Calculated properties

Task: estimate the r2SCAN+D4 result for Zn2Be2TeS3 (Cm, monoclinic).
Answer: formation energy from the elements -0.94 eV atom⁻¹

Task: estimate the GGA-PBEsol result for Ru3WTi4 (P4/mmm, tetragonal).
Answer: formation energy from the elements -0.56 eV atom⁻¹

Q: What does RPA@r2SCAN give for RhPt (Pmmn)?
A: The formation energy from the elements is -0.02 eV atom⁻¹.

Q: What does PET-MAD-S 1.6 (machine-learned potential) give for AlGa2B3N2As4 (Cm, monoclinic)?
A: The formation energy from the elements is -0.18 eV atom⁻¹.

Q: What does GGA-PBEsol give for AuPtIrTi (Pmmm, orthorhombic)?
A: The formation energy from the elements is -0.57 eV atom⁻¹.

Q: What does optB86b-vdW give for InZnSrSi2 (Imm2, orthorhombic) (remark: doubtful: it includes the strain energy of another functional's geometry)?
A: The formation energy from the elements is -0.18 eV atom⁻¹.

Q: What does r²SCAN give for HfZr3N4 (Pmmm)?
A: The formation energy from the elements is -1.93 eV atom⁻¹.

Task: estimate the r²SCAN result for MgBa2Se2Cl2 (I4/mmm, tetragonal).
Answer: formation energy from the elements -2.26 eV atom⁻¹

Q: What does HSE06 give for Pt3YB2 (P6/mmm, hexagonal) (remark: doubtful: it includes the strain energy of another functional's geometry)?
A: The formation energy from the elements is -0.69 eV atom⁻¹.

Task: estimate the GGA-PBEsol result for InZr4O2Se (P-6m2, hexagonal).
Answer: formation energy from the elements -1.63 eV atom⁻¹

Task: estimate the GGA-PBEsol result for MoNb3O6 (R3, rhombohedral) (remark: doubtful: two programs disagree under PBEsol).
Answer: formation energy from the elements -2.15 eV atom⁻¹

Task: estimate the PET-OMAD-S (machine-learned potential) result for LaHfN2 (R-3m).
Answer: formation energy from the elements -1.63 eV atom⁻¹

Task: estimate the r²SCAN result for TlY2RbSe4 (P-6m2, hexagonal).
Answer: formation energy from the elements -1.83 eV atom⁻¹

Task: estimate the HSE06 result for NbV2 (Fd-3m).
Answer: formation energy from the elements -0.09 eV atom⁻¹

Q: What does rVV10 give for GaAgSSe (R3m, rhombohedral)?
A: The formation energy from the elements is -0.08 eV atom⁻¹.

Task: estimate the rVV10 result for ZnAl2SnO6 (P-3m1).
Answer: formation energy from the elements -2.26 eV atom⁻¹

Task: estimate the HSE06 result for In3Zn2AlPt3Ba3 (Cm, monoclinic).
Answer: formation energy from the elements -0.68 eV atom⁻¹

Q: What does r²SCAN give for Ga5InAs6 (P3m1, trigonal)?
A: The formation energy from the elements is -0.43 eV atom⁻¹.

Q: What does r2SCAN+D3(BJ)-ATM give for K3Rb3OSe2 (Fmm2, orthorhombic)?
A: The formation energy from the elements is -1.22 eV atom⁻¹.

Q: What does r²SCAN give for Au2BaBP (I4mm, tetragonal)?
A: The formation energy from the elements is -0.36 eV atom⁻¹.

Task: estimate the AM05 result for Sc3SeS2 (Immm).
Answer: formation energy from the elements -1.79 eV atom⁻¹

Q: What does r2SCAN+SOC give for Ag4PtCu (C2/m, monoclinic)?
A: The formation energy from the elements is 0.04 eV atom⁻¹.

Q: What does GGA-PBEsol give for Mg6Te5S (P31m)?
A: The formation energy from the elements is -0.91 eV atom⁻¹.

Task: estimate the LAK result for SrCaMgAsSb (Cmc21).
Answer: formation energy from the elements -1.06 eV atom⁻¹